First-principles data

With r²SCAN, we obtain for an In atom (bonded to 5 O; 2.96 Å from the defect) at interstitial H (charge +1; as a hydroxyl; nearest metals In at 2.6 Å, In at 2.6 Å, In at 3.0 Å, Ga at 3.0 Å and Zn at 3.3 Å) in low-density amorphous InGaZnO4 (4.75 g/cm³) (remark: such values missed their lab check, which had only other elements; a learned potential made the glass) a nuclear quadrupole interaction constant C_Q(¹¹⁵In) of 256 MHz and a η_Q of 0.88.